Q: What does rVV10 give for HfGe3S2Se6 [Pm]?
A: The average DOS within approximately ±0.4 eV of the Fermi level is 0.375 states/eV per atom, the G$_{VRH}$ is 11.83 GPa, the polycrystalline Young's modulus (Hill) is 31.18 GPa and the Voigt-Reuss-Hill Poisson ratio ν$_{VRH}$ is 0.318.